Simulation summary

* gas-phase electron-impact dissociative ionization e + TiF2Cl → TiF2⁺ + Cl + 2e: B2GP-PLYP-D3(BJ)//ωB97X-D3(BJ) (remark: not checked against measurements) thermodynamic threshold (T = 0 K) 12.65 eV